Calculated properties

Sn$_{4}$Pb$_{4}$S$_{2}$Te$_{3}$Se$_{3}$ [#10] by r2SCAN meta-GGA -> mean atomic volume 30 Å³ per atom
InCuS$_{2}$ [#62], (1 0 0) slab, film thickness 19.2 Å by HSE03+SOC -> CBM depth below vacuum 4.9 eV [expt.: InCuS2 (chalcopyrite, I-42d): electron affinity 4.04 eV]
PdTl$_{2}$ClBr$_{3}$ [#38] by PET-OMat-S (machine-learned potential) -> lowest optical phonon frequency at Γ (imaginary shown as negative) 24.87 1/cm
TlCO2H, (001) film, about 9 Å thick, with S for the outermost O by HISS -> computed minimum direct band gap 3.546 eV
Hf$_{3}$Si$_{2}$ [#127], (1 0 0) slab, film thickness 7.0 Å by r2SCAN meta-GGA -> work function φ 3.9 eV
GaAgP$_{2}$S$_{6}$ [#5], 2D sheet, layer count 1 by HSE06+D3 -> mean NN distance 2.145 Å, thickness t measured between outermost atomic centres 3.271 Å, unit cell dimension a 6.051 Å
PdRb$_{2}$F$_{3}$Br [#38], (1 1 0) slab, film thickness 5.4 Å by HSE06 hybrid DFT (remark: doubtful: the cells may differ in a second way, such as a distortion that only some of them made, so their differences needn't come from the stated change) -> CBM depth below vacuum 2.7 eV
Al$_{4}$CoIr$_{2}$La [#166], substitutional Ru impurity at the Ir site, sublattice concentration 1/8 by r2SCAN meta-GGA -> ΔE$_{sub}$ 1.0 eV
Fr3YLu2S6 [C2/m] by DFT (PBEsol) -> K$_{0}$ 47 GPa
6H-perovskite Ru$_{2}$Ba$_{3}$NaO$_{9}$, substitutional Ir impurity at the Ru site, sublattice concentration 1/4 by r2SCAN meta-GGA (remark: not the ground state; doubtful) -> total spin moment m$_{s}$ of the cell 5 μ_B, largest single-site spin moment (m$_{max}$) 1.496 μ_B
ZnMgLi$_{2}$Na$_{2}$Te$_{4}$ [#8] by DFT (PBEsol) -> polycrystalline P-wave velocity 3.273 km s⁻¹, transverse sound velocity v$_{t}$ of the polycrystalline aggregate 1.823 km s⁻¹, elastic-constant Debye temperature T$_{D}$ 202.6 K
ZnRu$_{2}$V [#225], neutral Ru antisite on the Zn site, relative to the pure elements, supercell of 32 atoms by SevenNet-0 (machine-learned potential) -> defect formation enthalpy ΔH$_{f}$ 0.8 eV
Zn$_{2}$Ge$_{3}$O$_{8}$, (100)-oriented slab, ca. 10 Å thick, in the ordered crystal's own setting, outermost Zn sites occupied by Cd by r2SCAN meta-GGA -> CBM depth below vacuum 2.6 eV
MgSb$_{2}$F$_{8}$ [#12], 2D sheet, layer count 1 by N12-SX -> computed minimum direct band gap 6.573 eV
Sn$_{4}$AuAg$_{5}$Sb$_{4}$ [#2] by DFT (PBEsol) (remark: doubtful: the cells may differ in a second way, such as a distortion that only some of them made, so their differences needn't come from the stated change) -> density ρ 8.601 g/cm^3, mean NN distance 2.781 Å, unit cell dimension a 6.819 Å, b 6.868 Å, c 7.792 Å
Zn$_{4}$Au$_{2}$Zr$_{3}$ [#12] by r2SCAN meta-GGA -> unit cell dimension a 9.800 Å, b 4.492 Å, c 8.346 Å, density ρ 9.869 g/cm^3, mean NN distance 2.692 Å, ∠(a, c) of the conventional cell 121.7 deg
Au13Cu3 [Amm2], Hg substituting for Au (site 4 of 7), 1 in 26 by r2SCAN meta-GGA -> DOS within ~0.4 eV of E$_{F}$ 0.264 states/eV per atom
Al$_{4}$Cu$_{2}$CoPt [#139] by PET-OMat-S (machine-learned potential) -> mean atomic volume 13 Å³ per atom
Sr$_{2}$GeO$_{4}$ [#11], (1 0 0) slab, film thickness 10.8 Å by AM05 -> CBM depth below vacuum 1.8 eV
Zr$_{8}$N$_{2}$O$_{3}$ [#12], (1 1 0) slab, film thickness 16.4 Å by DFT (PBEsol) -> DOS within ~0.2 eV of E$_{F}$ 0.673 states/eV per atom
ordered InP$_{0.75}$As$_{0.25}$ [#156], neutral In self-interstitial, relative to the pure elements, supercell of 32 atoms by DFT-LDA (remark: doubtful: it includes the strain energy of another functional's geometry) -> defect formation enthalpy ΔH$_{f}$ 1.9 eV
SnRu$_{2}$Zr [#225], neutral Sn-site vacancy, supercell size: 32 atoms by HSE06 hybrid DFT -> DOS within ~0.4 eV of E$_{F}$ 0.370 states/eV per atom
full-Heusler SnCo$_{2}$Mn, substitutional Pd impurity at the Mn site, sublattice concentration 1/8 by DFT (PBEsol) -> ΔE$_{sub}$ 0.4 eV
In$_{5}$PtZr [#123], neutral In-site vacancy (11-fold site), relative to the pure elements, supercell of 28 atoms by r²SCAN+SOC (remark: doubtful: it includes the strain energy of another functional's geometry) -> defect formation enthalpy ΔH$_{f}$ 0.2 eV